Relaxed structures from a DFT study of Si on Al's site at the Al core of the 90° Shockley partial in AlAs (F-43m)

They can include metastable forms and reference structures, such as a clean host or a free molecule. Learned potentials proposed many of the starting structures, and made any amorphous part.

The defect in the dipole's cell (Al287As288Si, charge +1), relaxed in r2SCAN:
576
Lattice="19.6482 -19.728 0.0167 22.0094 19.728 -0.0284 0 0 16.0645" pbc="T T T"
Al 22.732 -16.022 0.012
As 15.679 -13.554 0.009
As 22.632 -13.562 0.008
Al 18.007 -12.732 0.01
As 10.988 -10.268 0.021
As 17.978 -10.268 0.007
Al 20.303 -9.451 0.006
As 20.34 -6.987 0.006
As 27.228 -7.007 0.003
Al 22.661 -6.163 0.003
Al 29.537 -6.222 0.023
Al 8.634 -6.149 0.011
As 29.603 -3.753 0.019
As 36.277 -3.799 -0.007
As 8.57 -3.658 0.004
As 22.791 -3.698 0
Al 3.817 -2.859 0.007
Al 18.222 -2.862 0
As 18.59 -0.422 -0.006
Al 1.097 0.42 0.012
Al 7.929 0.375 0.046
As 35.473 2.833 0.009
As 21.203 2.879 -0.004
Al 23.532 3.718 -0.006
Al 37.798 3.711 -0.015
Al 16.699 3.764 0.001
As 30.652 6.116 0.038
As 16.758 6.203 0.008
As 23.641 6.177 -0.001
Al 19.055 7.005 0.001
Al 25.97 6.993 0.005
Al 32.989 6.968 0.003
As 12.155 9.417 -0.009
As 19.069 9.456 0.007
As 26.007 9.461 0
Al 14.456 10.213 0.029
Al 21.369 10.285 -0.004
Al 28.334 10.286 0.01
As 21.326 12.745 -0.008
As 28.31 12.763 -0.009
Al 16.719 13.48 -0.002
Al 23.632 13.569 -0.013
As 23.517 16.029 -0.026
Al 18.883 16.829 -0.023
As 3.438 -0.415 0.072
Al 30.637 3.632 0.099
As 14.429 12.66 0.075
Al 31.919 -3.024 0.231
Al 13.997 0.636 0.251
As 32.476 -0.614 0.745
Al 11.692 0.601 1.389
As 34.778 -0.619 1.75
As 12.2 -3.545 1.811
Al 12.167 -6.072 1.929
As 28.852 -0.477 1.943
Al 24.378 0.428 1.935
As 10.97 2.917 1.922
As 16.976 -16.84 2.012
Al 19.29 -16.012 2.018
As 19.173 -13.555 2.016
As 26.068 -13.535 1.99
Al 14.478 -12.759 2.019
Al 21.486 -12.736 2.014
As 14.475 -10.274 2.013
As 21.451 -10.277 2.011
As 28.337 -10.284 1.998
Al 23.76 -9.452 2.011
Al 30.652 -9.529 2.011
Al 9.826 -9.414 2.034
Al 16.814 -9.447 2.016
As 30.642 -7.094 2.017
As 16.855 -6.975 2.02
As 23.788 -6.995 2.01
As 9.832 -6.916 2.028
Al 19.196 -6.16 2.014
Al 26.098 -6.19 2.008
As 5.052 -3.669 2.013
As 19.329 -3.696 2.019
As 26.195 -3.726 2.002
Al 35.148 -3.051 2.018
Al 21.673 -2.86 2.005
Al 28.501 -2.937 2.018
Al 14.716 -2.779 1.962
As 22.028 -0.41 1.987
Al 17.566 0.421 2.033
Al 39.318 0.435 1.968
As 4.228 2.871 1.999
As 17.777 2.877 2.009
As 24.699 2.878 1.992
Al 34.198 3.586 2.02
Al 6.495 3.745 1.964
Al 20.08 3.71 2.009
Al 27.064 3.681 2.002
Al 13.236 3.796 1.975
As 34.15 6.084 2.003
As 13.296 6.229 2.009
As 20.184 6.168 2.01
As 27.143 6.151 2.009
Al 8.716 7.004 1.96
Al 15.606 6.987 2.017
Al 22.492 7.003 2.009
Al 29.487 6.96 2.049
As 15.612 9.43 2.033
As 29.513 9.448 2.02
As 22.526 9.465 2.007
Al 17.908 10.252 2.016
Al 24.842 10.292 2.007
As 17.868 12.706 2.016
As 24.815 12.758 1.998
Al 20.157 13.548 2.001
Al 27.135 13.594 2.005
As 20.039 16.007 1.986
Al 22.326 16.851 1.981
As 21.988 19.306 1.983
Al 32.932 -6.312 2.124
Al 7.369 -2.772 2.083
As 15.284 -0.399 2.065
Al 4.638 0.429 2.054
As 7.029 -0.337 2.19
As 31.766 2.782 2.154
As 32.89 -3.875 2.267
Al 31.081 0.41 2.479
As 11.807 -0.388 3.691
Al 11.165 -2.739 3.934
As 38.114 -0.422 3.918
Al 27.705 0.414 3.899
Al 35.736 0.418 3.886
As 20.442 -16.849 4.023
Al 22.744 -16.022 4.028
As 15.677 -13.561 4.022
As 22.63 -13.567 4.022
Al 18.005 -12.737 4.022
Al 24.93 -12.748 4.015
As 10.991 -10.274 4.035
As 17.979 -10.274 4.02
As 24.885 -10.296 4.016
Al 20.303 -9.455 4.019
Al 27.189 -9.501 4.01
Al 13.311 -9.391 4.006
As 27.184 -7.06 4.016
As 20.341 -6.994 4.018
As 13.326 -6.887 3.979
Al 29.499 -6.345 4.025
Al 22.659 -6.165 4.016
Al 15.693 -6.116 4.019
Al 8.676 -6.015 4.041
As 29.49 -3.924 4.01
As 36.284 -3.774 4.048
As 22.785 -3.705 4.011
As 15.779 -3.647 4.022
As 8.708 -3.495 4.048
Al 3.801 -2.869 4.019
Al 25.104 -2.882 4.007
Al 18.18 -2.846 4.017
As 3.446 -0.419 4.016
As 25.404 -0.425 3.977
Al 1.122 0.426 3.996
Al 14.107 0.4 4.048
Al 20.929 0.424 4.027
As 28.216 2.839 4.033
As 14.329 2.868 3.967
As 21.216 2.877 4.013
As 35.452 2.86 4.008
As 7.566 3.013 4.002
Al 16.63 3.691 4.009
Al 23.544 3.712 4.004
Al 37.795 3.704 3.986
Al 9.868 3.78 3.956
As 16.725 6.149 4.022
As 9.861 6.224 3.961
As 23.652 6.176 4.011
Al 12.157 7.015 4.011
Al 19.029 6.974 4.016
Al 25.98 7.001 4.014
Al 32.991 6.96 4.018
As 19.056 9.431 4.018
As 12.15 9.451 4.019
As 26.023 9.474 4.012
Al 14.464 10.205 4.048
Al 21.357 10.27 4.014
Al 28.352 10.317 4.022
As 21.317 12.731 4.008
As 28.357 12.806 4.008
Al 16.721 13.497 4.032
Al 23.622 13.56 4.004
As 23.506 16.018 3.987
Al 18.88 16.851 3.984
As 18.585 -0.408 4.081
As 30.649 6.11 4.081
As 14.447 12.641 4.091
Al 30.623 3.627 4.15
Al 31.701 -3.049 4.27
Al 8.054 0.621 4.284
As 31.188 -0.628 4.804
Al 10.372 0.611 5.392
As 28.876 -0.623 5.78
As 34.806 -0.482 5.926
Al 39.3 0.424 5.935
As 10.987 2.938 5.942
As 16.956 -16.848 6.024
Al 19.278 -16.022 6.03
As 19.164 -13.562 6.033
As 26.064 -13.526 6.039
Al 14.511 -12.714 6.028
Al 21.48 -12.744 6.032
As 21.442 -10.284 6.03
As 28.34 -10.282 6.019
As 14.486 -10.24 6.013
Al 23.751 -9.463 6.023
Al 30.648 -9.507 6.045
Al 9.826 -9.407 6.042
Al 16.824 -9.433 6.024
As 16.861 -6.969 6.016
As 23.772 -7.008 6.027
As 9.838 -6.913 6.038
Al 19.2 -6.158 6.023
Al 26.083 -6.221 6.027
Al 12.182 -6.059 6.019
As 26.155 -3.767 6.024
As 5.004 -3.702 6.022
As 19.329 -3.7 6.017
As 12.244 -3.571 6.009
Al 28.464 -3.044 6.007
Al 21.673 -2.866 6.02
Al 35.125 -2.947 6.037
Al 7.309 -2.804 6.038
As 22.042 -0.419 6.028
Al 24.36 0.439 6.005
As 4.216 2.877 6.026
As 17.751 2.868 6.021
As 24.683 2.887 6.02
Al 13.274 3.731 5.985
Al 20.067 3.696 6.016
Al 27.035 3.704 6.019
Al 6.488 3.756 6.034
As 13.294 6.181 6.004
As 20.175 6.158 6.023
As 27.134 6.167 6.028
As 34.197 6.163 6.025
Al 8.718 7.001 5.982
Al 15.597 6.973 6.032
Al 22.487 6.99 6.018
As 22.519 9.452 6.02
As 29.509 9.462 6.035
Al 17.909 10.238 6.028
Al 24.835 10.276 6.019
As 17.877 12.689 6.028
As 24.798 12.739 6.011
Al 20.159 13.553 6.014
Al 27.115 13.57 6.01
As 20.04 16.017 5.994
Al 22.329 16.859 5.994
As 22.004 19.318 5.971
As 30.64 -7.068 6.054
Al 32.942 -6.303 6.111
Al 14.66 -2.787 6.061
As 6.748 -0.407 6.104
Al 4.473 0.418 6.064
Al 17.389 0.423 6.074
Al 34.275 3.698 6.051
Al 29.475 6.982 6.065
As 15.611 9.419 6.053
As 32.908 -3.862 6.198
As 15.003 -0.346 6.189
As 31.945 2.834 6.173
Al 32.594 0.453 6.489
As 10.219 -0.407 7.682
Al 10.83 -2.785 7.933
Al 27.943 0.418 7.916
Al 35.962 0.399 7.887
As 20.431 -16.852 8.041
Al 22.731 -16.021 8.045
As 22.632 -13.561 8.041
As 15.677 -13.548 8.041
Al 18.006 -12.728 8.042
Al 24.924 -12.704 8.035
As 17.973 -10.262 8.039
As 24.898 -10.255 8.034
Al 27.21 -9.465 8.029
Al 13.321 -9.424 8.03
Al 20.3 -9.448 8.038
As 20.334 -6.984 8.038
As 27.229 -7.009 8.036
As 13.362 -6.949 8.005
Al 22.657 -6.163 8.036
Al 8.603 -6.129 8.046
Al 15.714 -6.144 8.031
As 36.279 -3.797 8.025
As 8.514 -3.672 8.045
As 15.844 -3.688 8.026
As 22.784 -3.698 8.033
Al 3.806 -2.861 8.039
Al 18.208 -2.866 8.033
Al 25.111 -2.868 8.025
As 18.588 -0.426 8.027
As 25.561 -0.421 7.954
As 38.265 -0.433 7.974
Al 1.097 0.42 8.044
Al 20.907 0.425 8.015
As 35.474 2.834 8.041
As 7.631 2.878 8.012
As 21.201 2.876 8.028
As 28.245 2.858 8.005
As 14.411 3.017 8.017
Al 23.529 3.714 8.026
Al 37.798 3.715 8.017
Al 9.886 3.767 7.956
Al 16.696 3.761 8.032
As 9.858 6.208 7.985
As 16.758 6.201 8.04
As 23.638 6.173 8.032
Al 12.163 6.982 8.013
Al 19.054 7.004 8.034
Al 25.966 6.987 8.037
Al 32.988 6.972 8.035
As 12.156 9.421 8.023
As 19.068 9.455 8.039
As 25.999 9.451 8.032
Al 21.367 10.283 8.029
Al 28.324 10.276 8.043
As 21.322 12.743 8.024
As 28.295 12.742 8.024
Al 16.72 13.482 8.03
Al 23.628 13.568 8.019
As 23.508 16.027 8.006
Al 18.886 16.83 8.008
As 10.988 -10.266 8.053
Al 29.537 -6.222 8.056
As 29.603 -3.753 8.051
As 3.434 -0.415 8.102
Al 7.929 0.407 8.07
Al 30.636 3.633 8.131
As 30.652 6.116 8.07
Al 14.458 10.215 8.062
As 14.43 12.662 8.107
Al 31.92 -3.023 8.264
Al 13.987 0.621 8.28
As 32.476 -0.613 8.777
Al 11.658 0.612 9.375
As 34.778 -0.618 9.782
As 12.254 -3.578 9.897
As 16.976 -16.839 10.044
Al 19.29 -16.011 10.05
As 19.172 -13.554 10.047
As 26.068 -13.531 10.027
Al 21.485 -12.735 10.047
As 14.471 -10.267 10.048
As 21.45 -10.276 10.043
As 28.339 -10.287 10.033
Al 23.759 -9.453 10.045
Al 30.653 -9.529 10.044
As 30.642 -7.094 10.049
As 23.787 -6.995 10.042
As 9.838 -6.91 10.049
Al 19.19 -6.158 10.049
Al 26.097 -6.191 10.04
Al 12.185 -6.061 9.981
As 26.194 -3.727 10.033
Al 21.665 -2.86 10.039
Al 28.5 -2.938 10.05
Al 14.698 -2.809 10.017
As 28.852 -0.477 9.975
As 22.025 -0.411 10.02
Al 24.376 0.427 9.967
Al 39.319 0.435 10.001
As 4.227 2.871 10.032
As 10.975 2.929 9.956
As 17.774 2.872 10.04
As 24.698 2.877 10.024
Al 20.077 3.707 10.041
Al 27.063 3.68 10.035
Al 6.491 3.751 9.996
Al 13.24 3.798 10.002
As 27.142 6.149 10.041
As 34.149 6.085 10.034
As 13.299 6.232 10.039
As 20.181 6.166 10.042
Al 8.718 7 9.995
Al 15.608 6.989 10.048
Al 22.49 7 10.041
As 22.522 9.462 10.039
Al 17.909 10.253 10.048
Al 24.838 10.289 10.039
As 17.868 12.707 10.049
As 24.807 12.754 10.031
Al 20.157 13.548 10.034
Al 27.125 13.591 10.031
As 20.039 16.007 10.02
Al 22.326 16.851 10.016
As 21.989 19.306 10.017
Al 14.477 -12.754 10.053
Al 9.825 -9.404 10.063
Al 16.81 -9.442 10.05
As 16.848 -6.971 10.055
As 5.025 -3.673 10.054
As 19.318 -3.694 10.056
Al 35.15 -3.051 10.05
Al 7.343 -2.79 10.074
As 15.279 -0.419 10.092
Al 4.638 0.427 10.084
Al 17.555 0.414 10.064
Al 34.198 3.587 10.052
Al 29.486 6.959 10.081
As 15.614 9.432 10.066
As 29.514 9.446 10.051
Al 32.933 -6.312 10.157
As 7.018 -0.345 10.207
As 31.766 2.782 10.186
As 32.891 -3.875 10.299
Al 31.081 0.41 10.511
As 11.816 -0.395 11.688
Al 11.163 -2.742 11.944
As 38.114 -0.422 11.95
Al 27.705 0.414 11.931
Al 35.736 0.417 11.919
Al 27.189 -9.502 12.043
As 27.184 -7.061 12.048
As 20.341 -6.994 12.049
As 13.327 -6.891 12.033
Al 22.659 -6.165 12.048
As 29.49 -3.924 12.041
As 22.785 -3.705 12.042
Al 25.104 -2.882 12.038
As 25.404 -0.425 12.009
Al 1.123 0.425 12.031
As 14.33 2.869 11.996
As 21.215 2.876 12.045
As 35.452 2.86 12.04
As 7.571 3.005 12.031
Al 16.63 3.691 12.039
Al 23.543 3.711 12.036
Al 37.794 3.704 12.018
Al 9.874 3.768 11.992
As 9.864 6.214 11.999
As 23.652 6.175 12.043
Al 12.158 7.012 12.042
Al 19.029 6.974 12.048
Al 25.98 7.001 12.045
Al 32.991 6.958 12.049
As 26.023 9.474 12.043
Al 21.356 10.27 12.047
Al 28.352 10.316 12.049
As 21.316 12.73 12.042
As 28.357 12.805 12.034
Al 23.621 13.559 12.036
As 23.503 16.018 12.027
Al 18.88 16.851 12.017
As 20.442 -16.85 12.056
Al 22.744 -16.022 12.059
As 15.676 -13.562 12.053
As 22.629 -13.568 12.055
Al 18.005 -12.737 12.054
Al 24.93 -12.749 12.05
As 10.991 -10.276 12.063
As 17.978 -10.274 12.052
As 24.885 -10.297 12.05
Al 20.302 -9.455 12.051
Al 13.311 -9.393 12.051
Al 29.499 -6.345 12.057
Al 15.693 -6.117 12.063
Al 8.675 -6.017 12.053
As 36.284 -3.774 12.081
As 15.773 -3.648 12.081
As 8.705 -3.496 12.05
Al 3.797 -2.87 12.056
Al 18.176 -2.846 12.063
As 3.447 -0.42 12.051
As 18.582 -0.407 12.113
Al 14.108 0.402 12.064
Al 20.927 0.423 12.06
As 28.216 2.839 12.065
As 16.725 6.148 12.053
As 30.649 6.109 12.113
As 12.15 9.448 12.051
As 19.055 9.43 12.051
Al 14.464 10.204 12.081
As 14.447 12.64 12.124
Al 16.721 13.496 12.065
Al 30.623 3.626 12.182
Al 31.701 -3.049 12.302
Al 8.041 0.608 12.295
As 31.188 -0.629 12.836
Al 10.374 0.579 13.372
As 28.877 -0.623 13.812
As 14.491 -10.248 14.049
Al 28.465 -3.044 14.038
Al 7.328 -2.793 14.025
As 34.806 -0.483 13.958
Al 24.361 0.439 14.037
Al 39.299 0.423 13.967
As 10.986 2.899 13.986
Al 13.271 3.72 14.015
Al 20.069 3.698 14.049
As 13.29 6.172 14.035
Al 8.718 6.997 14.014
As 24.804 12.742 14.043
Al 20.158 13.553 14.047
Al 27.122 13.571 14.036
As 20.039 16.017 14.029
Al 22.327 16.859 14.03
As 22.004 19.317 14.005
As 16.956 -16.85 14.056
Al 19.278 -16.023 14.062
As 19.164 -13.563 14.064
As 26.066 -13.536 14.073
Al 14.512 -12.721 14.062
Al 21.479 -12.745 14.064
As 21.443 -10.285 14.061
As 28.339 -10.285 14.052
Al 23.751 -9.463 14.055
Al 30.647 -9.509 14.077
Al 9.826 -9.42 14.07
Al 16.827 -9.439 14.059
As 30.64 -7.07 14.086
As 16.867 -6.975 14.053
As 23.773 -7.008 14.058
As 9.832 -6.923 14.058
Al 32.941 -6.304 14.143
Al 19.205 -6.16 14.057
Al 26.084 -6.22 14.058
Al 12.167 -6.081 14.07
As 26.156 -3.767 14.055
As 5.023 -3.701 14.06
As 19.338 -3.702 14.051
As 12.189 -3.553 14.093
Al 21.679 -2.865 14.053
Al 35.124 -2.948 14.07
Al 14.669 -2.761 14.119
As 6.755 -0.408 14.135
As 22.043 -0.419 14.059
Al 4.472 0.418 14.097
Al 17.393 0.429 14.105
As 4.219 2.876 14.059
As 17.751 2.872 14.053
As 24.684 2.888 14.052
Al 6.495 3.743 14.066
Al 27.035 3.704 14.051
Al 34.275 3.696 14.083
As 20.177 6.16 14.055
As 27.134 6.168 14.06
As 34.197 6.162 14.056
Al 15.594 6.968 14.063
Al 22.489 6.992 14.051
Al 29.475 6.981 14.097
As 15.608 9.415 14.085
As 22.521 9.454 14.053
As 29.508 9.462 14.066
Al 17.908 10.236 14.06
Al 24.838 10.279 14.05
As 17.876 12.687 14.061
As 32.907 -3.863 14.23
As 14.997 -0.328 14.22
As 31.944 2.833 14.205
Al 32.593 0.453 14.521
As 10.277 -0.46 15.716
Al 27.944 0.418 15.948
Al 35.96 0.397 15.919
As 13.367 -6.954 16.039
Si 10.818 -2.787 15.961
As 25.563 -0.42 15.986
As 38.264 -0.434 16.006
Al 20.911 0.427 16.046
As 7.642 2.854 16.046
As 28.246 2.859 16.037
Al 9.888 3.761 15.988
As 9.857 6.202 16.017
Al 12.163 6.978 16.045
As 20.432 -16.852 16.073
Al 24.924 -12.706 16.065
As 24.898 -10.257 16.065
Al 27.209 -9.463 16.059
Al 13.323 -9.435 16.063
Al 15.722 -6.149 16.063
As 15.853 -3.69 16.058
Al 25.116 -2.867 16.057
As 14.412 3.028 16.052
